Simulation summary

1. ZrIr₃Ge₂Si₂ [Pm, #6]: HSE06 V/N 16.6 A^3/atom
2. CsCl-type FeSi, -1.5% uniaxial deformation along [001]: LDA near-Fermi-level density of states (DOS, window half-width ≈ 0.2 eV) 0.377 states/eV per atom, elastic strain energy 3.228 meV per atom, axial stress under uniaxial loading (tensile positive) -6.833 GPa